Simulation summary

When the band of the N-H stretch of NH bonded to Hf and Si (one mode per cell) at the reacting site after the step N-H* + N-HfCl3* → (N)2HfCl2* + HCl (earlier: HfCl4 binds at N-H and loses Cl as HCl) on β-phase Si₃N₄ (0001) surface with areal densities of 6.0 NH₂/nm² and 6.0 NH/nm² (cell covering 1.5 square nanometres) is calculated with PBEsol (remark: not checked against measurements; another conformer than in r2SCAN+rVV10; the product may have lower forms; rough, from few k-points), the absolute IR intensity A per cell (E ∥ surface, both directions summed) is 0.8 km/mol.

When an N dangling bond (backed by two Si) near the interface of Si3N4 on GaN(1-100) (3.1 Å into the amorphous Si3N4 from interface 1, total charge 0, reaction: N• + H2 → N-H + H) is calculated with HSE06 (remark: one path at one site in one model; not checked against measurements), the forward activation energy is 0.29 eV, the Ea,rev is 0.93 eV and the EFS − EIS is -0.63 eV.

We ran r²SCAN+rVV10 on one Ag adatom on the Cu(111) surface biaxially compressed by 3% and found that its nearest-neighbor Cu distance at the saddle point of the minimum-barrier hop is 2.49 angstrom, its vertical distance above the clean surface's outermost atom at the saddle of the minimum-barrier hop is 2.06 angstrom, its q_Bader at the saddle point of the easiest hop is 0.07 e and its abs(ms) of the adatom from Hirshfeld partitioning, saddle point of the lowest-barrier hop is 0.00 Bohr magnetons.

When the band of the O-H stretch of weakly hydrogen-bonded OH bonded to Al (3 modes per cell) at the reacting site before the step O-H* + SiMe3(NMe2) → O-SiMe3* + HNMe2 on AlN(101̄0) with all Al on-top sites singly occupied by OH and all N on-top sites by H (cell covering 0.9 square nanometres) is calculated with PBEsol, the mean harmonic wavenumber weighted by IR intensity is 3616 cm^-1.

We ran ωB97M-V//r²SCAN+rVV10 on OH adsorbed on a clean 4H-SiC (112̄0) slab (molecular adsorption, coverage 0.93 nm⁻²) (remark: the same calculation in r2SCAN+rVV10 missed its lab check) and found that its adsorption energy (negative if bound) is -4.25 eV.

When an O atom (bonded to 4 In; 1.98 Å from the defect) at interstitial H (charge +1; as a hydroxyl; nearest metals In at 2.7 Å, In at 2.7 Å, In at 2.8 Å, In at 2.9 Å and In at 3.0 Å) in a-In-Ga-O (cation ratio In:Ga = 3:1) is calculated with LAK on r²SCAN geometries (remark: such values missed their lab check; a learned potential made the glass; includes a lasting rearrangement of the glass), the nuclear quadrupole coupling constant C_Q of ¹⁷O is -2.38 MHz.

When a Zn atom (bonded to 4 O; 3.57 Å from the defect) at an O vacancy holding one H (charge +1; as H on metal; the missing O was bonded to 1 Ga and 3 Zn; nearest metals Zn at 1.8 Å, Zn at 1.8 Å, Zn at 2.7 Å, Zn at 2.9 Å and Ga at 2.9 Å) in amorphous mixed oxide of indium, gallium and zinc in the atomic proportions 1:3:6 is calculated with LAK on r²SCAN geometries (remark: such values missed their lab check; a learned potential made the glass; includes a lasting rearrangement of the glass), the ⁶⁷Zn quadrupole coupling C_Q (eQV_zz/h) is -17.0 MHz.

When a vacant O site near the boundary between HfO₂/SiO₂ and a Si₀.₇₅Ge₀.₂₅(001) layer constrained to the in-plane Si lattice constant (0.3 Å into the Si0.75Ge0.25 from interface 1, the upper (001) face of Si0.75Ge0.25 against SiO2, total charge 0, reaction: Si-Si + H2S → Si-SH + H-Si) is calculated with HSE06 (remark: one path at one site in one model; an end point may not be fully relaxed; the path dips below its end; not checked against measurements), the EFS relative to neutral site + H₂S(g) is 0.74 eV.

When the aqueous cleavage of the Sc-O bond of ScCl2(H2O)-OSc(OH)2(H2O) (a cluster model of Sc2O3) by HF (3 further explicit waters, etchant at 1 mol/L, a path on which the metal first binds the new group) is calculated with LC-ωPBE-D3(BJ)/SMD//B3LYP-D4 (remark: this method missed its lab check; includes the metal's uptake of water; the metal may hold too few waters; forms with a further bridge, which can be much lower, were left out), the Gibbs free energy of the reactant complex relative to the separated reactants at 25 °C is -93.1 kJ mol⁻¹, the free energy of the Sc–F bond-forming transition state TS1 relative to the isolated reactants at 25 °C is -68.3 kJ mol⁻¹, the Gibbs energy with respect to the infinitely separated reactants of the intermediate with the bond intact and a new group other than water coordinated to the metal at 25 °C is -144.9 kJ mol⁻¹, the Gibbs free energy of TS2 (Sc–O bond cleavage) relative to the separated reactants at 25 °C is -89.6 kJ mol⁻¹ and the Gibbs free energy of the product complex relative to the separated reactants at 25 °C is -107.5 kJ mol⁻¹.

When a Zn atom (bonded to 4 O at 1.93 to 2.00 Å) in amorphous mixed oxide of indium, gallium and zinc in the atomic proportions 2:1:3 (defect-free, melt-quenched sample 6) is calculated with r2SCAN (remark: such values missed their lab check; a learned potential made the glass), the ⁶⁷Zn quadrupole coupling C_Q (eQV_zz/h) is -20.0 MHz and the quadrupolar asymmetry parameter ηQ is 0.89.

We ran RPBE//rev-vdW-DF2 on CH₃NH₂* → CH₃NH* + H* on the Al-terminated NiAl(100) surface and found that its activation barrier relative to the adsorbed reactant is 0.92 eV and its ETS − E(gas-phase reactant) is -0.01 eV.

When the reaction N-TiBr3* + NH3 → N-TiBr2(NH2)* + HBr (co-reactant's ligand exchange; following N-H* + TiBr4 → N-TiBr3* + HBr; the grafted Ti is bonded to one N and two NH of the surface) on NH-terminated TiN(111) with NH at every N site of the next layer (cell cross-section 0.93 nm² parallel to the surface) is calculated with r²SCAN+rVV10, the product-state bond length of the newly formed Ti–N bond is 1.89 angstrom and the product-state bond length of the newly formed H–N bond is 1.02 angstrom.

When He migration by the interstitial mechanism in RuO2 in P42/mnm (at the highest saddle for diffusion along [001], He next to 4 O and 4 Ru) is calculated with r2SCAN (remark: run without spin, though r2SCAN would give the crystal moments), the lower He vibrational frequency ħω normal to the jump path in a rigid host lattice is 107 meV and the energy ħω of the higher of the two He modes transverse to the diffusion path (frozen lattice) is 107 meV.

When the recoil ejection of Ge from the surface of clean Si₀.₅Ge₀.₅(100) with the p(2×2) buckled-dimer reconstruction (Ge kicked along the outward surface normal, bonded to the surface by 3 Ge-Ge and 1 Ge-Si bonds, 1.50 Å beneath the topmost atom, 1.22 nm² supercell, T = 0 K) is calculated with r2SCAN, the mean length of its Ge–Ge bonds with the surface prior to the kick is 2.50 angstrom and the germanium–silicon bond length to the surface before the kick is 2.37 angstrom.

We ran r²SCAN+rVV10//rev-vdW-DF2 on the reaction CoCp(CO)2* → Co(CO)2* + (Cp)* on Si-terminated CoSi2(111) precovered with 8.1 H per nm² (1.49 nm² of surface per periodic cell) (remark: the same calculation in rev-vdW-DF2 missed its lab check on clean surfaces' barriers; the layer has a lower arrangement that the search missed; DFT didn't follow the whole path; it binds differently on the clean surface; the clean surface's value is doubtful) and found that its change in apparent activation energy relative to the clean surface, both measured from the gas phase is 0.34 eV.

When an O atom (bonded to 1 In and 2 Ga; 1.44 Å from the defect) at an O vacancy holding one H (charge -1; as H on metal; the missing O was bonded to 3 Ga; nearest metals Ga at 1.7 Å, Ga at 1.8 Å, Ga at 2.2 Å, In at 3.2 Å and Ga at 3.4 Å) in a-In-Ga-O (cation ratio In:Ga = 1:5) is calculated with HSE06 on r²SCAN geometries (remark: such values missed their lab check; a learned potential made the glass; metals trap two of the electrons, and in HSE06 such forms are almost never as stable as charge +1), the nuclear quadrupole coupling constant C_Q of ¹⁷O is -5.68 MHz.

When a carbon atom occupying an oxygen lattice site complexed with a zirconium atom occupying an aluminum lattice site in alpha-Al₂O₃ (charge 0, spin 1/2, about C1 symmetry, nucleus: Al with 5 O at 1.87 to 2.05 Å and 1 C at 1.92 Å, 1.92 Å from the atom with the most spin) is calculated with DD-PBE0 on HSE06 geometries, the ²⁷Al quadrupolar coupling constant is -12.9 MHz and the atomic spin population (Voronoi partitioning) is 0.004 electrons.

We ran PBE0-D3(BJ)//ωB97X-D3(BJ) on the gas-phase ligand exchange ScCp2Cl + AlCl3 → ScCpCl2 + AlCpCl2 (remark: not checked against measurements) and found that its enthalpy change from reactants to products at 298 K is 45.0 kJ mol⁻¹.

When the short-circuited W(110)/Pca2_1-Hf₀.₅Zr₀.₅O₂(001)/W(110) heterostructure (8 cation planes thick, ordered alloy, bcc W strained to fit the film, abrupt single-domain model, polarization counted from cubic fluorite, with Mo in place of all the outermost cations and 1 O added for each outermost cation at its top interface, polarized away from the top interface, planes counted from the interface that the polarization points away from) is calculated with r²SCAN+rVV10 (remark: not checked against measurements), the Bader charge averaged over the cations in cation plane 7 is 2.66 e and the Bader charge averaged over the cations in cation plane 8 is 2.30 e.

When rutile GeO₂ (P42/mnm) doped with Ta on 2.08% of the Ge sites (7.5×10²⁰ cm⁻³) (neutral dopants on a regular lattice, r2SCAN cell of the dopant-free crystal) is calculated with r2SCAN (remark: not checked against measurements), the average linear lattice strain if the cell were allowed to relax is 0.236 %, the relative change in lattice parameter c on relaxing the cell is 0.382 %, the fractional change in lattice spacing normal to c if the supercell were relaxed is 0.162 %, the linear lattice strain per unit dopant concentration is 3.16 Å³ and the calculated ΔEg from dopant-induced strain only is -0.108 eV.

When gaseous MoEt (name: ethylmolybdenum) is calculated with binary-encounter-Bethe (BEB) theory on G0W0 levels//ωB97X-D3(BJ) (remark: not checked against measurements), the total electron-impact ionization cross section Q_ion(8 eV) is 0.158 Å², the total electron-impact ionization cross section Q_ion(10 eV) is 1.34 Å², the total electron-impact ionization cross section Q_ion(12 eV) is 2.61 Å², the total electron-impact ionization cross section Q_ion(15 eV) is 4.69 Å², the total electron-impact ionization cross section Q_ion(20 eV) is 7.78 Å² and the total electron-impact ionization cross section Q_ion(30 eV) is 11.5 Å².

When the band of the Si-H stretch of SiH bonded to three Si (one mode per cell) beside the reacting site before the step H2O(g) → OH* + H* (at two bonded surface atoms (bare Si and bare Si)) on Si(110) surface with all other sites capped by H (cell covering 1.3 square nanometres) is calculated with r²SCAN+rVV10, the harmonic vibrational wavenumber ν̃ is 2140 cm^-1, the anharmonic frequency (Morse estimate) is 2059 cm^-1 and the ν̃_harm with H replaced by ²H is 1539 cm^-1.

When an aluminum atom occupying a hafnium lattice site complexed with a titanium atom occupying a hafnium lattice site in ferroelectric orthorhombic HfO₂ (charge 0, spin 1/2, about C1 symmetry, nucleus: O with 1 Al at 2.01 Å, 2 Hf at 2.05 to 2.17 Å and 1 O at 2.26 Å, 2.26 Å from the atom with the most spin) is calculated with HSE06 (remark: a lower, rearranged state exists; the electron may be partly the host's own), the ¹⁷O principal hyperfine coupling constant (smallest in magnitude) is -18.8 MHz, the principal component of A(¹⁷O) with the second-largest magnitude is -19.6 MHz, the largest-magnitude principal value of the ¹⁷O hyperfine tensor is -134 MHz and the core-polarisation term of the isotropic ¹⁷O HFCC is 32.3 MHz.

We ran binary-encounter-Bethe (BEB) theory on G0W0 levels//ωB97X-D3(BJ) on gaseous SbCl3(SMe2) (name: trichloro(dimethyl sulfide)antimony) (remark: not checked against measurements) and found that its kiz (Maxwellian, Te = 2 eV) is 7.2e-16 m³/s, its kiz (Maxwellian, Te = 3 eV) is 5.9e-15 m³/s, its kiz (Maxwellian, Te = 5 eV) is 3.8e-14 m³/s and its kiz (Maxwellian, Te = 10 eV) is 1.9e-13 m³/s.